When CaSrHfTiO6 [Pmm2] is calculated with DFT-PBEsol, the formation energy is -3.28 eV/atom. We ran SevenNet-l3i5 (machine-learned potential) on cadmium metatantalate [P42/mnm, no. 136] and found that its formation energy is -2.46 eV/atom. We ran PET-OMat-S (machine-learned potential) on Li2GaAl3 [Pmmm] and found that its formation energy is 0.11 eV/atom. When a sheet of cadmium chloride is calculated with DFT-PBEsol, the formation energy is -1.12 eV/atom.